Simulation summary

r2SCAN with HSE06 band edges predicts that a Ge_{Pb} center in tetragonal TiPbO3 (remark: a charge may not be stable; the host's gap is unsure) has a charge-state transition level (+2/+1) referenced to the VBM of 0.90 eV, a charge-state transition level (+2/+1) under the CBM of 2.16 eV, a charge-state transition level (+1/0) referenced to the VBM of 0.94 eV and a charge-state transition level (+1/0) under the CBM of 2.11 eV. r2SCAN+rVV10 gives β-Si3N4(0001) carrying OH at 6.0 per nm² and NH at 6.0 per nm², with 0.7 OH per nm² converted to Cl (lateral cell area of 1.50 nm²) (remark: from a provisional projection; the starting surface has a lower form) a ⟨ICOHP⟩ of Cl–Si bonds, added Cl bound to 1 Si of -7.38 eV and a mean Cl-Si bond order (ICOBI) for added Cl bonded to 1 Si of 0.83. B2GP-PLYP-D3(BJ)//ωB97X-D3(BJ) gives gaseous BCl2(OSiMe3) (name: dichloro(trimethylsiloxy)borane) (remark: not checked against measurements) a vertical ionization potential of 10.79 eV and an adiabatic ionisation potential (AIP) of 9.69 eV. r2SCAN on HSE06 geometries gives a V_{Al} center in alpha-Al2O3 (net charge +1, spin quantum number 1, approx. C1 local symmetry) (remark: the state is in doubt) a net unpaired spin on all aluminum atoms combined of -0.03 electrons and a net unpaired spin on all oxygen atoms combined of 2.03 electrons. harmonic transition-state theory on optB88-vdW//rev-vdW-DF2 predicts that the reaction Ru(dmbd)(CO)3* → Ru(CH3C(CH)C(CH2)CH3)(CO)3* + H* on Ru/Si-terminated CsCl-type RuSi(110) (dmbd: 2,3-dimethylbutadiene) (remark: the same calculation in rev-vdW-DF2 missed its lab check on barriers; the barrier may be too low, as DFT didn't follow the whole path) has a lg(k_fwd/s⁻¹) at 200 °C of 2.4, a lg(k_fwd/s⁻¹) at 300 °C of 4.2, a lg(k_fwd/s⁻¹) at 400 °C of 5.5, a log10 k_b (s⁻¹ per site, unit coverages) at 300 °C of -2.5 and a log10 of the reactive sticking probability at 300 °C of -5.8. r2SCAN on r2SCAN+rVV10 geometries predicts that intact adsorbed 1,3-dimethylimidazol-2-ylidene on (2×1)-reconstructed Si(100) surface with each dimer atom capped by one Cl (surface concentration Γ = 0.85 nm⁻²) (remark: a bond of the surface opens) has an adsorbate-induced vacuum level shift relative to the adsorbate-free surface of -1.55 eV. CCSD(T)//PBE0-D3(BJ) gives the gas-phase reaction Al(CH3CH(CH2)CH3)2(MeCp) → Al(CH3CH(CH2)CH3)(MeCp)(CH3) + CH3CHCH2 (remark: not checked against measurements) a molar reaction enthalpy at 298 K of 80.3 kJ mol⁻¹. rev-vdW-DF2//r2SCAN+rVV10 gives the reaction O-H* + AlEt3 → O-AlEt2* + C2H6 (AlEt3 = triethylaluminium) at a full inhibitor layer of (dimethylamino)trimethylsilane (bound by SiMe3(NMe2) + H* → SiC3H9* + C2H7N; 2.8 per nm²) on amorphous SiO2 with 4.1 OH/nm² (lateral cell area: 1.45 nm²) (remark: not checked against measurements; one patch of a glass that a learned potential made; the slab has a lower form) an energy of the transition state with respect to the separated reactants of 1.16 eV, a reaction barrier from the adsorbed state of 1.75 eV, a TS energy on the inhibited surface relative to that on the uninhibited surface, each at its best site of 2.05 eV, an energy of the adsorbed products relative to the separated reactants of -1.89 eV and a ΔE, separated reactants → separated products of -1.76 eV. r2SCAN predicts that one N atom replacing one O atom in a-InGaZnO4 at a reduced density of 5.24 g/cm³ (charge +1, as N bonded to an O, with O bonded to Ga at 1.83 Å, Zn at 2.30 Å, and N bonded to Ga at 1.87 Å, Zn at 2.00 Å, Zn at 2.03 Å) (remark: a learned potential made the glass; the holes would rather be in the valence band) has a length of the O–N bond of 1.534 angstrom, a highest harmonic wavenumber of the defect with the host atoms frozen of 784 cm^-1, a net atomic charge of that O from Bader analysis of -0.90 e and a net atomic charge of that N from Bader analysis of -0.92 e. HSE06 gives tetragonal Pd2LaSb2 (No. 129) (DFT-r2SCAN optimised crystal structure) a resistivity–mean free path product for transport along a, constant-λ approximation of 18.4 ×10⁻¹⁶ Ω m², a ρλ along the c axis at constant λ of 29.5 ×10⁻¹⁶ Ω m² and a constant-mean-free-path ρλ (harmonic mean over the three principal axes) of 21.1 ×10⁻¹⁶ Ω m². transition-state theory on r2SCAN+rVV10 predicts that the reaction AlEt3 → C6H14Al* + H* (by C-H scission; AlEt3 = triethylaluminium) on pristine Mo(110) (1.12 nm² supercell, gas pressure 10 Pa) (remark: this method missed its lab check on sticking probabilities; a lower path may exist; with estimated vibrations) has a log10 of the site-normalized net reaction rate in s⁻¹ at 150 °C, with competing channels neglected of 4.4, a log10 of the site-normalized net reaction rate in s⁻¹ at 250 °C, with competing channels neglected of 4.3, a log10 of the site-normalized net reaction rate in s⁻¹ at 350 °C, with competing channels neglected of 4.3 and a log10 of the site-normalized net reaction rate in s⁻¹ at 450 °C, with competing channels neglected of 4.3. transition-state theory on HSE06-D3(BJ)//r2SCAN+rVV10 (no better than guessing on published processes) predicts that the initial uptake of tricarbonyl(trimethylenemethane)ruthenium after the inhibitor (dimethylamino)trimethylsilane (100 Pa; a layer with a one-molecule gap in each cell wherever it stays) on Si0.5Ge0.5(100)-(2×1), with one H on each dimer atom versus amorphous SiO2 with 4.1 OH per nm² (precursor partial pressure 10 Pa) (remark: r2SCAN+rVV10 missed its lab check on sticking probabilities; first steps on ideal surfaces, not a film's selectivity; one patch of a glass that a learned potential made; the reference surface relaxed to a lower form; the slab has a lower form; this approach missed its lab check on selectivity; uptake on H-terminated SiGe is rough; uptake on SiO2 is rough) has a log10 of the uptake rate on H-terminated SiGe over that on SiO2 (150 °C) of 2.8. r2SCAN+rVV10 gives HfCl4 adsorbed on a full inhibitor layer of ethanol (bound by EtOH + OH* → C2H5O* + H2O; 4.5 per nm²), less one molecule per cell, on hydroxylated monoclinic ZrO2(-111), with 4.5 bridging OH per nm² (1.33 nm² cell) a d_min(Cl_molecule–Zr_surface) of 2.68 angstrom, a d_min(Hf_molecule–O_surface) of 2.11 angstrom, a shortest distance from the molecule's Hf to an inhibitor's O of 2.09 angstrom, a height of the precursor's Hf relative to the undisturbed layer's topmost non-H atom of -1.2 angstrom and a total Bader charge of the adsorbed molecule of -0.17 e. r2SCAN+rVV10//rev-vdW-DF2 gives the reaction Ta((CH3)3CN)(N(CH3)2)(NH)* → Ta((CH3)3CN)(HN(CH3)2)N* on N-terminated ε-TaN(10-11) (remark: the same calculation in rev-vdW-DF2 missed its lab check) a forward barrier E_a,fwd, referenced to the adsorbed reactant of 1.68 eV. rev-vdW-DF2 predicts that Ir(cyclo[CH2CHCHCHCHCH])(MeCp) adsorbed on Ir(111) (remark: this method missed its lab check) has a formation energy relative to Ir(s), CH4(g) and H2(g) of 10.07 eV. ωB97X-D3(BJ) gives gaseous HOSiH2OSiH2OSiH2OSiH2OH an electric dipole moment of 2.35 D.